crystal	symmetry	case	experiment	method	remark	result
Ru5Ge	P2/m	+2% [010] uniaxial strain, lateral dimensions fixed	-	HISS	-	electronic DOS in a window of about ±0.2 eV centered on the Fermi energy 0.651 states/eV per atom; energy relative to the unstrained structure 6.861 meV atom⁻¹; uniaxial stress (tension positive) 8.369 GPa
TaP2	P6/mmm	-	-	DFT-PBEsol	-	electronic DOS in a window of about ±0.2 eV centered on the Fermi energy 0.630 states/eV per atom; mean magnitude of the group velocity on the Fermi surface 6.537 10⁵ m/s
BaSr5Si2O10	Fmm2	-3.6% biaxial strain in the (001) plane	-	GW (G₀W₀@r2SCAN)	-	calculated band-gap energy 5.72 eV
BiSb	R3m	-	-	RPA@r2SCAN	doubtful: it includes the strain energy of another functional's geometry	formation energy 0.00 eV per atom
Ba2SrSb2	P-3m1	-	-	DFT-r2SCAN	-	electron band mass 0.40 m_e
CoBr3	C2/m	-	-	r2SCAN+rVV10	-	calculated lowest direct band-gap energy E_dir 1.426 eV
La2AlPb	Amm2	-	-	DFT-r2SCAN	-	lowest q = 0 optical phonon frequency ν_opt (minus sign if imaginary) 76.94 cm^-1
Ta4InGeN2	P-6m2	on the lattice of V4InGeN2	-	DFT-PBEsol	-	electronic DOS in a window of about ±0.2 eV centered on the Fermi energy 0.378 states/eV per atom
Ta4Pt3	P6/mmm	-	-	TPSS	-	volume per atom 16.8 A^3/atom
Ac2Se2Te	P-3m1	-	-	MACE-MPA-0+D3(BJ) (machine-learned potential)	-	volume per atom 33.6 A^3/atom
WPd2	Immm	+3% biaxial strain in the (001) plane, other dimensions held	-	DFT-PBEsol	-	lowest q = 0 optical phonon frequency ν_opt (minus sign if imaginary) 100.8 cm^-1
KCaAs	P4/nmm	-	-	DFT-PBEsol	-	ε(0) 15.5
Zn6Se5O	Pm	-	-	DFT-r2SCAN	-	volume per atom 20.7 A^3/atom
HgMg3Se4	P-43m	-	-	DFT-r2SCAN	-	lattice parameter a 6.003 Å; theoretical density 4.524 g/cm³; ⟨dNN⟩ 2.587 Å; average bond length from Se to its 4 closest atoms 2.600 Å
CaPd5	P6/mmm	-	-	DFT-PBEsol	-	c33 268.8 GPa; c44 59.03 GPa; VRH Poisson's ratio 0.308; longitudinal wave velocity of the polycrystalline aggregate 4.911 km s⁻¹; polycrystalline transverse sound velocity 2.588 km s⁻¹; ΘD (elastic) 332.0 K
V4Ni	C2/m	in the V4Rh lattice	-	DFT-r2SCAN	-	electronic DOS in a window of about ±0.2 eV centered on the Fermi energy 1.342 states/eV per atom
Ca2PtAu3	R-3m	-	-	DFT-r2SCAN	-	phonon-limited in-plane resistivity ρab at 300 K 21.58 μΩ·cm; c-axis electron-phonon resistivity at 300 K 30.18 μΩ·cm; λep 0.445; electronic MFP λe (T = 300 K) 7.575 nm
Cu2CdSiS2Se2	Fmm2	-	-	DFT-HSE06	-	formation energy -0.59 eV per atom
ZnTe	P63mc	-	ZnTe (zinc blende, F-43m): band gap = 2.25 eV	LAK	-	calculated lowest direct band-gap energy E_dir 2.059 eV
Pb5S2Se3	I4/mmm	under biaxial strain of -1.5% in the (001) plane	-	DFT-PBEsol	-	volume per atom 26.6 A^3/atom
Eu3InO	Pm-3m	-	-	SevenNet-0 (machine-learned potential)	-	lowest q = 0 optical phonon frequency ν_opt (minus sign if imaginary) 14.89 cm^-1
Pb3SnSe4	Cmmm	-	-	TASK	-	calculated lowest direct band-gap energy E_dir 0.722 eV
TiGe3C4	P3m1	-	-	DFT-PBEsol	-	volume per atom 12.2 A^3/atom
Sc3Ir3Co3AlIn2	Imm2	-	-	HSE12s	-	volume per atom 15.1 A^3/atom
ZnCdGa4O8	C2/m	+1.2% shear, axes [001] and [010]	-	evGW0@r2SCAN	-	calculated band-gap energy 2.98 eV
Ta2MoCO2	Pm	-	-	vdW-DF3-opt1	-	calculated band-gap energy 0.00 eV
Ba2Ag2Se3	C2/m	-	-	DFT-HSE06	-	average bond length from Ba to its 11 closest atoms 3.540 Å
corundum-type In2O3	R-3c	+1.5% (11-20) biaxial strain, out-of-plane dimension fixed	unstrained In2O3 (corundum (α), R-3c): optical gap = 3.7 eV	DFT-HSE06	-	calculated band-gap energy 2.51 eV
PtNi3Al4	Cmmm	-	-	DFT-r2SCAN	-	λep 0.372; electronic MFP λe (T = 300 K) 13.37 nm
CdSnPSb	I212121	-	-	DFT-PBEsol	-	VRH shear modulus G 22.00 GPa; Young's modulus (Voigt–Reuss–Hill average) 57.76 GPa; VRH Poisson's ratio 0.312; longitudinal wave velocity of the polycrystalline aggregate 3.856 km s⁻¹; polycrystalline transverse sound velocity 2.014 km s⁻¹; ΘD (elastic) 217.4 K
BaCa2Mg	Fm-3m	-	-	DFT-r2SCAN	-	volume per atom 38.8 A^3/atom
Be2SSe	P-4m2	at 4.5 GPa	-	DFT-HSE06	-	calculated lowest direct band-gap energy E_dir 3.515 eV